DFT results

## bare amorphous HfO₂ surface, reaction [C6H5N]H* + Ru(EtCp)2 → [C6H5N]Ru(EtCp)* + EtCpH (Ru(EtCp)2 = bis(ethylcyclopentadienyl)ruthenium) at a full inhibitor layer of aniline (bound by aniline → C6H6N* + H*; 1.7 per nm²), in-plane cell area 1.19 nm²
rev-vdW-DF2//r2SCAN+rVV10 results
remark: not checked against measurements; crowded by its periodic images; one patch of a glass that a learned potential made
activation barrier from the adsorbed state: 3.27 eV

## methylated amorphous SiO2 (a model of SiOCH), with 2.8 Si-CH3 and 1.4 OH per nm², carrying the product of O-H* + CoCp2 → O-Co(C5H5)* + CpH, reaction Co(C5H5)* + H2 → CoH(C5H5)* + H* (with that H on an atom that held the fragment), in-plane cell area 1.45 nm²
ωB97M-V//r2SCAN+rVV10 results
remark: not checked against measurements; a spin crossing wasn't calculated; one patch of a glass that a learned potential made; the precursor's own reaction is doubtful; the slab may have a lower form
activation barrier from the adsorbed state: 0.80 eV
apparent activation energy relative to the separated reactants: 1.01 eV

## clean TiN(100), reaction SiMe2(C2H4CF3)(NMe2) → C7H15F3NSi* + H* (by C-H scission, with the H going to the surface's N; SiMe2(C2H4CF3)(NMe2) = (dimethylamino)dimethyl(3,3,3-trifluoropropyl)silane), in-plane cell area 1.16 nm²
optB88-vdW//r2SCAN+rVV10 results
remark: r2SCAN+rVV10 missed its lab check on barriers; crowded by its periodic images
activation barrier from the adsorbed state: 1.16 eV
apparent activation energy relative to the separated reactants: -0.22 eV

## Si(100)-(2×1), with one H on each dimer atom, carrying the product of Si-H* + MoCp2H2 → Si-MoH2(C5H5)* + CpH, reaction MoH2(C5H5)* + H2 → MoH3* + CpH, in-plane cell area 1.18 nm²
r2SCAN+rVV10 results
remark: not checked against measurements; a barrierless path may exist; a higher saddle may lie on the way; the precursor's own reaction is doubtful; the saddle covers only part of the step
activation barrier from the adsorbed state: 1.40 eV
apparent activation energy relative to the separated reactants: 1.37 eV

## W(110) surface covered by half a monolayer of oxygen on triply coordinated sites in a (2×1) pattern, reaction C4H9S* → C4H9* + S* at a full inhibitor layer of butanethiol (bound by BuSH → C4H9S* + ½ H2; 5.3 per nm²), in-plane cell area 1.70 nm²
rev-vdW-DF2//r2SCAN+rVV10 results
remark: r2SCAN+rVV10 missed its lab check on layers' densities and losses
Ea: 0.95 eV